Calculated properties

DFT-LDA predicts that bromine at the arsenic position in chalcopyrite ZnSiAs2 (1 of 16 replaced) (remark: doubtful: it includes the strain energy of another functional's geometry) has a ΔE<sub>sub</sub> of 1.12 eV.
r²SCAN+rVV10 gives the Mn<sub>Sb</sub> defect in rhombohedral diantimony tritelluride (space group R-3m, No. 166) (site fraction 1/14) a ΔE<sub>sub</sub> of -0.66 eV.